## free-standing brookite TiO$_{2}$(010) slab with 4 cation layers, 9.2 x 5.4 x 5.1 Å reference cell for hkl, uncovered surfaces
r²SCAN+rVV10 results
remark: not checked against measurements
surface formation energy (mean of both faces): 1.3 J m-2
size of the vacuum-level shift from one face to the other: 0.00 eV

## freestanding ZrO$_{2}$ membrane with (112) faces and 5 cation layers, derived from the tetragonal P42/nmc polymorph, 3.6 x 3.6 x 5.2 Å reference cell for hkl, uncovered surfaces, symmetry kept fixed
r²SCAN on r²SCAN+rVV10 geometries results
remark: not checked against measurements; keeps its phase only while its symmetry is held
surface formation energy (mean of both faces): 1.8 J m-2
E$_{rel}$ (reference: bulk monoclinic P21/c): 887.7 meV per cation
size of the vacuum-level shift from one face to the other: 0.00 eV